Calculations on MgSn3O4 in Pmm2 with MACE-MPA-0+D3(BJ) (machine-learned potential) yield a G_VRH of 14.89 GPa, an E_VRH of 40.36 GPa and a Poisson's ratio ν_H in the Hill approximation of 0.356.
With DFT (PBEsol), we obtain for magnesium tantalate (MgTa2O6) in Amm2, No. 38 a G_VRH of 17.15 GPa, an E_VRH of 46.98 GPa, a highest phonon frequency at q = 0 for the cell used in the calculation of 966.0 cm⁻¹, a Poisson's ratio ν_H in the Hill approximation of 0.370, a longitudinal acoustic velocity (polycrystalline average) of 3.998 km/s and a polycrystalline transverse sound velocity of 1.816 km/s.